Simulation summary

When the MnAuZn2 (100) surface (space group I-4m2) (6.0 Å thin film) is calculated with GGA-PBEsol (remark: doubtful), the spin polarisation near the Fermi level is -22.91 %.

When a Rb dopant on a Ba site (Rb(Ba)) in SrSi2-type BaSi2 (1 in every 8 substituted) is calculated with GGA-PBEsol, the energy of substitution is 1.48 eV.

We ran r²SCAN on CrFe4Ir4 (space group I4/mmm) (remark: doubtful: two programs disagree under PBEsol) and found that its calculated density is 14.43 g/cc and its mean nearest-neighbour distance is 2.642 angstrom.

When a neutral Mo monovacancy (V(Mo)) (next to 6 As, 3 Mo and 2 Nb) in NbMo3As6 (space group Cm) (30-atom supercell, referenced to the pure elements) is calculated with PET-OMat-S (machine-learned potential), the formation energy is 2.26 eV.

When a neutral Ir monovacancy (V(Ir)) in IrPd2Zn5 (space group I4/mmm) (32-atom supercell) is calculated with GGA-PBEsol, the D(E) averaged from about 0.4 eV below to about 0.4 eV above EF is 0.304 states/eV per atom.

When Ta7Rh6 (space group R-3m) is calculated with r²SCAN+D3(BJ)-ATM+SOC, the D(E) averaged from about 0.4 eV below to about 0.4 eV above EF is 0.799 states/eV per atom.

When the Li2BaGeO4 (100) surface (space group I-42m) (13.4 Å thin film) is calculated with HSE, the conduction band minimum below the vacuum level is 2.31 eV.

When a (001)-oriented slab of GeO2 (thickness: approx. 10 Å) is calculated with SCAN+rVV10, the conduction band minimum below the vacuum level is 5.56 eV.

We ran BEEF-vdW on K2PuCl6 (space group C2/m) and found that its net spin moment is 0.44 μB per atom.

We ran r²SCAN on an Al dopant on a Sn site (Al(Sn)) (site 5 of 5) in Y2Rh3Sn5 (space group P2_1) (1 in every 20 substituted) and found that its D(E) averaged from about 0.4 eV below to about 0.4 eV above EF is 0.418 states/eV per atom.

We ran GGA-PBEsol on BaAl4O7 (space group C2/c) and found that its bulk elastic modulus is 105 GPa.

We ran GGA-PBEsol on Mg3MoO6 (space group R3) and found that its a-axis length is 5.131 angstrom and its c is 13.79 angstrom.

When an Au dopant on a Ni site (Au(Ni)) in NiAgCu2 (space group P4/mmm) (1 in every 8 substituted) is calculated with HISS, the D(E) averaged from about 0.4 eV below to about 0.4 eV above EF is 0.257 states/eV per atom.

When a vanadium dopant on a Ga site (site 2 of 2) in γ-GaSe (7.14% V doping) is calculated with LDA, the total spin moment ms of the cell is 2 Bohr magnetons and the largest atomic spin magnetic moment is 2.237 Bohr magnetons.

We ran HSE on a Ga dopant on a Pb site (Ga(Pb)) in SrCaPb (space group Pnma) (1 in every 8 substituted) (remark: doubtful: the moment doesn't fit the electron count, so bands are partly filled on this k-mesh) and found that its calculated electronic gap between occupied and empty levels is 0.000 eV, its total spin moment ms of the cell is 0.750 Bohr magnetons and its largest atomic spin magnetic moment is 0.222 Bohr magnetons.

We ran r²SCAN on the Ag2InSe2S (010) surface (space group Cc) (6.2 Å thin film) and found that its mean nearest-neighbour distance is 2.492 angstrom, its film thickness t from the outermost nuclear positions is 4.628 angstrom and its shortest interatomic distance is 2.434 angstrom.

We ran DD-r²SCANH on Rb2PoCl6 (space group I4/m) and found that its calculated max. energy gap near EF is 5.564 eV and its calculated electronic gap between occupied and empty levels is 5.564 eV.

We ran AM05 on a Sn dopant on an Ag site (Sn(Ag)) in L1₂-ordered Pt3Ag (1 in every 8 substituted) and found that its D(E) averaged from about 0.4 eV below to about 0.4 eV above EF is 0.876 states/eV per atom.

When a neutral O monovacancy (V(O)) in KBa2O6I (space group R-3) (30-atom supercell, referenced to the pure elements) is calculated with r²SCAN, the formation energy is 2.73 eV.

When neutral B at an interstitial site (B(i)) in BaPtCu (space group P-6m2) (24-atom supercell) is calculated with r²SCAN, the D(E) averaged from about 0.4 eV below to about 0.4 eV above EF is 0.389 states/eV per atom.

We ran r²SCAN on the NpTe (110) surface (space group Fm-3m) (12.9 Å thin film) and found that its WF is 3.08 eV.

We ran HSE on RaTe (space group Fm-3m) and found that its Voigt–Reuss–Hill shear modulus is 16.03 GPa, its Young's modulus E in the Hill approximation is 40.45 GPa, its elastic tensor component C11 is 66.48 GPa, its elastic tensor component C12 is 9.28 GPa, its elastic tensor component C44 is 10.65 GPa and its νH is 0.262.

We ran HSE12s on a Mn dopant on a Ti site (Mn(Ti)) in B11 TiAg (space group P4/nmm) (1 in every 16 substituted) (remark: doubtful: the cells may be in different spin or electronic states, so their differences needn't come from the stated change) and found that its D(E) averaged from about 0.4 eV below to about 0.4 eV above EF is 0.384 states/eV per atom.

When the (001) surface of Nb3WMo2 (space group Imma) (6.8 Å film) is calculated with r²SCAN+SOC, the WF is 4.67 eV.